Calculated properties

rev-vdW-DF2 gives NO on Pt(111) a shortest bond from adsorbate N to surface Pt of 2.07 Å and a N-O bond length within the adsorbate of 1.21 Å. ωB97M-V/SMD//B3LYP-D4 with no outer waters gives Zn(C₄H₄O₆)(OH)(H₂O)₃⁻ (aq) (distorted trigonal bipyramidal, singlet, ligand bound by 1 carboxyl O, protonated at alcohol O ×2; ligand, in any protonation state: L-tartrate) a Wiberg bond order from Zn to the ligand's carboxyl O of 0.14, a Wiberg bond order from Zn to hydroxide of 0.26, a lowest Wiberg bond order from Zn to water of 0.08 and a highest Wiberg bond order from Zn to water of 0.12. ωB97M-V/C-PCM//B3LYP-D4 with no outer waters predicts that the formation of [SbF₃(OH)₃]⁻ and H₂O from [SbF₂(OH)₄]⁻ and HF in aqueous media (remark: not checked against measurements, and ωB97M-V/SMD's mean absolute error on binding constants is 8.1 log units) has a log10 of the equilibrium constant at 25 °C of 6.7. r2SCAN gives wurtzite Al₀.₇₅Sc₀.₂₅N with 16.7% La on the cation sublattice ((0001) film at 0% biaxial strain, one quasi-random Al28Sc12La8N48 cell) (remark: the same calculation in HSE06 missed its lab check) a calculated band gap (counting any defect levels) of 2.54 eV. HSE06 (partly with r2SCAN force constants) + T-matrix and Boltzmann transport gives substitutional phosphorus on the nitrogen site (PN) in β-trisilicon tetranitride (6h N site, charge +1, 1 unpaired electron, no free-carrier scattering, averaged over directions) (remark: the same calculation in r2SCAN missed its lab check on dopants that give free carriers; the defect's scattering is probably a little low; leaves out scattering by the defect's spin or reorientation; this method makes the pure crystal's conductivity far too high; a defect's relative effect may be much too large) a threshold defect concentration (lowering the lattice thermal conductivity at 300 K by 10%) of 3.3e+18 cm⁻³ and a threshold defect concentration (lowering the lattice thermal conductivity at 300 K by 50%) of 4.8e+19 cm⁻³. HSE06 gives an O vacancy (charge +1; the missing O was bonded to 3 Ga; nearest metals Ga at 1.8 Å, Ga at 2.3 Å, Ga at 2.7 Å, Ga at 2.9 Å and Ga at 3.0 Å) in amorphous In-Ga oxide (In:Ga = 1:2) (remark: not checked against measurements; a learned potential made the glass; it may ionize in a larger cell) an energy relative to the mean of the two neighbouring charge states (positive if this form is never stable) of 0.89 eV. TASK on r2SCAN+rVV10 geometries gives tetragonal-phase (P4mm) PbZr₀.₅Ti₀.₅O₃(001) with IrO₂-terminated SrIrO₃(001) top and bottom contacts shorted together (17 cation planes thick, ending in PbO, ordered alloy, cubic perovskite SrIrO3 strained to fit the film, abrupt single-domain model) (remark: the same calculation in r2SCAN+rVV10 missed its lab check; sensitive to spin; includes any change in the interface's bonding) a change in the electron barrier on polarization switching (pointing away from the electrode minus toward it) of 1.38 eV. LC-ωPBE gives a threefold-coordinated Si with two O and one Si neighbours and an unpaired dangling bond, near the SiO₂/Si(110) interface (1.4 Å into the amorphous SiO2 from interface 1, total charge 0, reaction: Si• + H2 → Si-H + H) (remark: one path at one site in one model; the released atom ends up bonded, not free; the same calculation in HSE06 missed its lab check) a forward barrier of 0.78 eV, a reverse barrier of 0.65 eV and a reaction energy (final less initial state) of 0.13 eV.